DFT results

formula, symmetry, system, method, remark, result
Ti₆Nb₃FeRu₂, Cmmm, -, HSE06, -, cell volume per atom 15.6 Å³ per atom
Pu₂SOF₂, P4̄m2, ordered P4̄m2 structure with 67% unlike-atom pairs, PBEsol, -, unit-cell parameter a 4.103 Å; length of lattice vector c 5.918 Å; mass density 9.572 g/cc; mean nearest-neighbour distance 2.499 Å
tetragonal TiRh, -, uniaxial [001] strain of -1.5%, rSCAN, "doubtful: the average over energy may be far from the value at the Fermi level itself, and can even change the other way", mean density of states in a window of roughly ±0.2 eV centred on EF 1.234 states/eV per atom
V₂Mn₃CoSn₂, R3m, -, PBEsol, -, cell volume per atom 13.0 Å³ per atom
Pb₂CdSnTe₄, Cccm, -, r²SCAN, -, formation enthalpy -0.41 eV per atom
B₄P₃As, P3m1, under +3.6% shear between [112̄0] and [11̄00], r2SCANh, -, computed electronic band gap 1.09 eV
RuIn₃, P4₂/mnm, uniaxial [100] strain of -0.5%, HSE06, -, cell volume per atom 22.3 Å³ per atom
Pb2NbTaO6, P4/mmm, at 8 GPa, r²SCAN, -, mean density of states in a window of roughly ±0.2 eV centred on EF 0.399 states/eV per atom
MgCdSc₃Ag, I4/mmm, (110) in-plane biaxial strain of -2%, HSE06, -, cell volume per atom 21.3 Å³ per atom
CsKGe2P2, P3m1, -, PBEsol, without LO-TO splitting, highest-frequency Γ mode without LO–TO splitting 349 cm^-1
K₂LiScBr₆, I4/m, (001) in-plane biaxial strain of +0.75%, r2SCAN0, -, computed electronic band gap 5.58 eV
MoRh₂Pt, Pmm2, uniaxial [010] strain of +0.75%, vdW-DF-C09, -, cell volume per atom 14.4 Å³ per atom